| Compound | Space group | System | Functional | Δz of surface Sr (positive away from the slab center) [Å] |
|---|---|---|---|---|
| Sr2Sn | #62 | (001) slab, terminated by Sr over Sn | r2SCAN | -0.21 |